Computed values

Crystal	Symmetry	Method	Result
Mg4VN4	P-1	r2SCAN	stiffness coefficient c45 22.8 GPa; stiffness coefficient c46 -4.6 GPa; stiffness coefficient c56 0.6 GPa
Li6CoBr8	Fm-3m	r²SCAN+U shifted to the HSE06 gap	static refractive index n(0) 1.83; high-frequency relative permittivity 3.34; refractive index at 589 nm 1.86; constringence 35; lowest photon energy with direct absorption coefficient α_dir ≥ 1 μm⁻¹ 4.22 eV; calculated absorption onset relative to the band gap 0.39 eV